{"compound": "SnAg2TeSe2(110) slab", "space_group": "Cmc21, no. 36", "system": "terminated by a half-occupied layer of Se over Ag, from the bulk band edges", "method": "r2SCAN+rVV10", "electron affinity χ [eV]": 5.2}
{"compound": "barium zirconate (BaZrO3)", "space_group": "I4/mcm, no. 140", "system": "zirconium-on-barium antisite", "method": "r2SCAN with HSE06 band edges", "remark": "further charges may be stable", "unpaired electron number in the q = +2 state": 0.00, "unpaired electron number in the q = +1 state": 1}
{"compound": "bulk 2H-molybdenum disulfide", "system": "Fe_i diffusion, singly positive, unpaired electrons: 3", "method": "DFT-HSE06", "remark": "this method missed its lab check", "migration barrier in the (0 0 1) plane [eV]": 0.37}
{"compound": "ZrMnLa2S6", "space_group": "P21/c, no. 14", "system": "neutral vacancy on the lanthanum sublattice, La-rich", "method": "DFT-r2SCAN", "ΔEf without atomic relaxation [eV]": 9.23, "net moment change [μ_B]": 1}
{"compound": "La2NI2Br", "space_group": "C2/m", "method": "r2SCAN+rVV10", "depth of the monolayer conduction band minimum below the vacuum level [eV]": 4.18, "layer height h from lowest to highest nucleus [Å]": 6.64, "centre-to-centre layer separation in the crystal [Å]": 8.39, "shortest interlayer contact [Å]": 3.80}
{"compound": "Bi2InS4", "space_group": "Pbam", "system": "(010) surface, ending in S over Bi", "method": "DFT-r2SCAN", "out-of-plane displacement of outer sulfur atoms (positive away from the slab centre) [Å]": 0.04}
{"compound": "Mn2VTi", "space_group": "P4/mmm, no. 123", "system": "dilute Sn dopant", "method": "DFT-r2SCAN", "remark": "it replaces Ti; with a chemical potential of -0.21 eV for the replaced atom", "heat of solution with respect to the pure elemental solute [eV]": -0.06}
{"compound": "SnK2Se3(001) slab", "space_group": "P-1, no. 2", "system": "terminated by Se over K, from the bulk band edges", "method": "DFT-HSE06", "electron affinity χ [eV]": 2.8}